When the (100) face of NiSi (space group Pmmn) (10.4-Å-thick slab) is calculated with DFT (PBEsol), the surface energy is 1.8 J/m².